{"compound": "V2B3", "space_group": "Cmcm", "method": "DFT (PBE)", "calculated band gap [eV]": 0.00}
{"compound": "ZnTe(110) slab", "system": "19.3 Å film", "method": "r2SCAN+D3(BJ)", "calculated band gap [eV]": 2.13, "observed": "bulk ZnTe (sphalerite, F-43m): band gap = 2.2 eV"}
{"compound": "zinc-blende ZnS", "space_group": "F-43m", "method": "PBE0@PBE", "calculated band gap [eV]": 4.15, "observed": "band gap = 3.7 eV (sphalerite, 0 K)"}
{"compound": "FeRh", "system": "thin film exposing the (110) face, about 8 Å thick", "method": "r2SCAN meta-GGA", "calculated band gap [eV]": 0.00}